First-principles data

With the RPA on two polymorphs (on r²SCAN's orbitals), we obtain for gold in Pm-3n an energy above the other polymorph in the random phase approximation of 118 meV/atom. With the RPA on two polymorphs (on r²SCAN's orbitals), we obtain for anatase hafnium dioxide an energy above the other polymorph in the random phase approximation of 47 meV/atom. With the RPA on two polymorphs (on r²SCAN's orbitals), we obtain for Ir2Si in Pnma an energy above the other polymorph in the random phase approximation of -65 meV/atom. Calculations on ruthenium oxide in Pbcn with the RPA on two polymorphs (on r²SCAN's orbitals) yield an energy above the other polymorph in the random phase approximation of 30 meV/atom. With the RPA on two polymorphs (on r²SCAN's orbitals), we obtain for α-sodium metaaluminate in R-3m an energy above the other polymorph in the random phase approximation of 21 meV/atom. With the RPA on two polymorphs (on r²SCAN's orbitals), we obtain for LaAl3 in P63/mmc an energy above the other polymorph in the random phase approximation of 68 meV/atom. Calculations on SrCu2O4 in Pbcm with the RPA on two polymorphs (on r²SCAN's orbitals) yield an energy above the other polymorph in the random phase approximation of 2 meV/atom.